{"compound": "Ti₃GeO₈", "space_group": "P-4m2", "system": "neutral V_O center (site 2 of 4), 48-atom cell, from the pure elements", "method": "DFT (PBEsol)", "formation enthalpy [eV]": 5.16}
{"compound": "MgPb₃S₃Se", "space_group": "P1", "system": "neutral V_Pb center (site 1 of 3), 32-atom cell, from the pure elements", "method": "DFT (PBEsol)", "formation enthalpy [eV]": 2.05}
{"compound": "WMoSe₂Te₂", "space_group": "Pmm2", "system": "neutral Se_Te center (next to 3 W), 24-atom cell, from the pure elements", "method": "r²SCAN+rVV10", "formation enthalpy [eV]": -0.74}
{"compound": "Sc₃In₂GaN₆", "space_group": "Amm2", "system": "neutral V_N center (site 1 of 6), 24-atom cell, from the pure elements", "method": "SevenNet-0+D3(BJ) (machine-learned potential)", "formation enthalpy [eV]": 2.86}